CaIr₂As₂ [I4/mmm]; PET-MAD-S 1.6 (machine-learned potential) (remark: doubtful: the cell is unstable against strain in DFT); elastic modulus C11: 204.9 GPa; elastic modulus C12: 79.93 GPa; elastic modulus C13: 59.01 GPa; elastic modulus C33: 75.27 GPa; elastic modulus C44: -24.59 GPa
Hg2Cd3S2Te3 [Imm2]; DFT-PBEsol (remark: without LO-TO splitting); top zone-centre optical mode: 244 cm⁻¹
ScRuNiIn [F4̄3m]; DFT-r2SCAN; ρ(300 K): 14.5 uOhm cm
Nb₅Si [Cmmm]; HISS; computed bandgap energy: 0.00 eV